Calculated properties

With r2SCAN, we obtain for Sr2CoO2Br2 [I4/mmm] an average spin moment ms per Co site including the moments it induces of 2.85 μ_B.
With r2SCAN, we obtain for Ba3TiMo2O9 [C2] an average spin moment ms per Mo site including the moments it induces of 1.55 μ_B.